formula, space group, system, functional, remark, result
Sc6AlN7, R-3, "neutral N interstitial, 28-atom cell, from the pure elements", MACE-MPA-0 (machine-learned potential), -, ΔE_f 2.9 eV
Au3Ag3In2, P3m1, -, PBEsol, -, E_f 0.0 eV/atom
CsZnInP2(100), C2/m, 13.3 Å film, HSE06, -, γ_surf 0.4 J/m²
In2Sb4Se4Te5, Cm, "sheet, 1 layer", r2SCAN+D3(BJ), -, E_f -0.2 eV/atom
Au7Cd3, C2/m, -, r2SCAN, -, E_f -0.2 eV/atom
K5LiSb2, R-3m, -, HSE06, doubtful, harmonic mean of the directional hole effective masses 1.079 m₀
ZrPd6Bi, P4/mmm, "neutral antisite Bi on the Zr sublattice, 32-atom cell", r2SCAN, -, mean outward relaxation of the nearest neighbours around the defect 0.062 angstrom; displacement d_max of the most displaced host atom 0.069 angstrom
Co4Ni2Pt3Cu, Cm, -, PBEsol, -, "ρ 13.78 g/cm³; avg. NN distance r_NN 2.472 angstrom; a 15.72 angstrom; unit-cell edge length b 2.630 angstrom; c-axis lattice parameter 6.022 angstrom; ∠(a, c) of the conventional cell 104.0 °"